First-principles data

At the SevenNet-0 (machine-learned potential) level, BaCd4GeSi2 (P4/mmm) shows a Voigt–Reuss–Hill shear modulus of 13.45 GPa, a VRH-averaged elastic modulus E of 37.09 GPa, a C11 of 72.39 GPa, a C12 of 34.97 GPa, a C13 of 44.45 GPa and a C33 of 66.38 GPa.
According to MACE-MPA-0 (machine-learned potential), hexagonal Mg₂Ga₂O₅ (P6₃/mmc, #194) has a Voigt–Reuss–Hill shear modulus of 43.21 GPa, a VRH-averaged elastic modulus E of 118.2 GPa, a C11 of 212.6 GPa, a C12 of 157.3 GPa, a C13 of 94.03 GPa and a C33 of 233.3 GPa.
According to MACE-MPA-0 (machine-learned potential), tetragonal ErSb₂O₄Cl (P4/mmm, #123) has a Voigt–Reuss–Hill shear modulus of 44.88 GPa, a VRH-averaged elastic modulus E of 115.3 GPa, a C11 of 195.3 GPa, a C12 of 103.4 GPa, a C13 of 43.30 GPa and a C33 of 102.3 GPa.
According to PET-OMAD-S (machine-learned potential), rhombohedral SnCd₆S₃Se₄ (R3m, #160) has a Voigt–Reuss–Hill shear modulus of 29.03 GPa, a VRH-averaged elastic modulus E of 76.43 GPa, a C11 of 106.6 GPa, a C12 of 49.01 GPa, a C13 of 53.34 GPa and a C33 of 99.11 GPa.
At the PET-OMat-S (machine-learned potential) level, trigonal NaGeBiTe₃ (P3m1, #156) shows a Voigt–Reuss–Hill shear modulus of 15.08 GPa, a VRH-averaged elastic modulus E of 38.91 GPa, a C11 of 60.06 GPa, a C12 of 18.94 GPa, a C13 of 21.37 GPa and a C33 of 39.15 GPa.
At the PET-OMAD-S (machine-learned potential) level, cubic ScCu (Pm-3m, #221) (on the lattice of ScAg) shows a Voigt–Reuss–Hill shear modulus of 29.13 GPa, a VRH-averaged elastic modulus E of 73.40 GPa, a C11 of 82.34 GPa, a C12 of 35.25 GPa, a C44 of 33.58 GPa and a Hill-averaged Poisson ratio of 0.260.
At the PET-OMat-S (machine-learned potential) level, monoclinic V₂Nb₂O₇ (C2/m, #12) shows a Voigt–Reuss–Hill shear modulus of 33.77 GPa, a VRH-averaged elastic modulus E of 90.42 GPa, a Hill-averaged Poisson ratio of 0.339, a speed of sound (longitudinal, polycrystalline) of 5.800 km/s, a vt (polycrystal) of 2.864 km/s and a Debye temperature derived from elastic moduli of 391.2 K.
According to MACE-MPA-0 (machine-learned potential), monoclinic Hf₂ZrO (Cc, #9) has a Voigt–Reuss–Hill shear modulus of 60.05 GPa, a VRH-averaged elastic modulus E of 160.4 GPa, a Hill-averaged Poisson ratio of 0.336, a speed of sound (longitudinal, polycrystalline) of 4.699 km/s, a vt (polycrystal) of 2.337 km/s and a Debye temperature derived from elastic moduli of 300.6 K.
According to PET-OMAD-S (machine-learned potential), Zn2Pb2SbPAs2 (P1) has a Voigt–Reuss–Hill shear modulus of 19.44 GPa, a VRH-averaged elastic modulus E of 51.01 GPa, a Hill-averaged Poisson ratio of 0.312, a speed of sound (longitudinal, polycrystalline) of 3.294 km/s, a vt (polycrystal) of 1.721 km/s and a Debye temperature derived from elastic moduli of 191.5 K.
At the DFT-PBEsol level, Co2WSi3 (P-4m2) shows a Voigt–Reuss–Hill shear modulus of 108.0 GPa, a VRH-averaged elastic modulus E of 277.7 GPa, a C11 of 388.2 GPa, a C12 of 109.1 GPa, a C13 of 145.8 GPa and a C33 of 367.4 GPa.
According to PET-OMat-S (machine-learned potential), monoclinic PtPd₂NiGe₄ (Pm, #6) has a Voigt–Reuss–Hill shear modulus of 44.27 GPa, a VRH-averaged elastic modulus E of 118.8 GPa, a Hill-averaged Poisson ratio of 0.342, a speed of sound (longitudinal, polycrystalline) of 4.329 km/s, a vt (polycrystal) of 2.123 km/s and a Debye temperature derived from elastic moduli of 281.7 K.
At the PET-OMat-S (machine-learned potential) level, orthorhombic HfV₄Mo (Cmmm, #65) (on the lattice of TiV4Mo) shows a Voigt–Reuss–Hill shear modulus of 46.76 GPa, a VRH-averaged elastic modulus E of 130.2 GPa, a Hill-averaged Poisson ratio of 0.392, a speed of sound (longitudinal, polycrystalline) of 5.339 km/s, a vt (polycrystal) of 2.252 km/s and a Debye temperature derived from elastic moduli of 312.0 K.
According to PET-OMat-S (machine-learned potential), TbCo4Au (F-43m) has a Voigt–Reuss–Hill shear modulus of 48.68 GPa, a VRH-averaged elastic modulus E of 130.5 GPa, a C11 of 195.8 GPa, a C12 of 106.6 GPa, a C44 of 51.62 GPa and a Hill-averaged Poisson ratio of 0.341.
According to MACE-MPA-0 (machine-learned potential), orthorhombic Ru₃Ni₅ (Cmmm, #65) has a Voigt–Reuss–Hill shear modulus of 101.4 GPa, a VRH-averaged elastic modulus E of 265.3 GPa, a Hill-averaged Poisson ratio of 0.308, a speed of sound (longitudinal, polycrystalline) of 5.984 km/s, a vt (polycrystal) of 3.154 km/s and a Debye temperature derived from elastic moduli of 456.8 K.
At the EAM (force field) level, cubic Ta₃Ni (Pm-3n, #223) (on the lattice of Ta3Pd) shows a Voigt–Reuss–Hill shear modulus of 39.45 GPa, a VRH-averaged elastic modulus E of 106.2 GPa, a C11 of 216.7 GPa, a C12 of 64.90 GPa, a C44 of 24.63 GPa and a Hill-averaged Poisson ratio of 0.347.
According to PET-OMat-S (machine-learned potential), monoclinic Co₂Pt₃Ni₃ (Cm, #8) has a Voigt–Reuss–Hill shear modulus of 88.20 GPa, a VRH-averaged elastic modulus E of 232.4 GPa, a Hill-averaged Poisson ratio of 0.318, a speed of sound (longitudinal, polycrystalline) of 4.833 km/s, a vt (polycrystal) of 2.499 km/s and a Debye temperature derived from elastic moduli of 354.9 K.